Computed values

Q: What does rev-vdW-DF2 give for CO2* on mixed Ru/Si-terminated RuSi(110) (CsCl structure)?
A: The O–C bond length in the adsorbate is 1.17 Å.

Task: estimate the rev-vdW-DF2 result for CO2 adsorbed on Ir(111) precovered with 3.9 CH per nm² (1.03 nm² cell).
Answer: O–C bond length in the adsorbate 1.17 Å